DFT results

* orthorhombic AgAl₁₂Cu₃ [Fmmm, #69], point defect Au_Cu (next to 4 Ag and 8 Al), 1 out of 6: TM (remark: doubtful: it includes the strain energy of another functional's geometry) substitution energy -0.24 eV
* La3PbC [R-3m], In substituting for Pb, 1 in 7: r²SCAN+SOC (remark: doubtful: it includes the strain energy of another functional's geometry) substitution energy 0.48 eV
* β-aluminum titanate, point defect Sc_Ti, 1 out of 6: HSE (remark: doubtful: it includes the strain energy of another functional's geometry) substitution energy 2.85 eV
* Bi2OS2 [Ibam], As substituting for Bi, 1 in 12: r²SCAN+rVV10 substitution energy 0.57 eV